First-principles data

At the r2SCAN+D3(BJ)-ATM level, SiBiTe3 in No. 148 (remark: doubtful) shows a static dielectric constant of 24.7.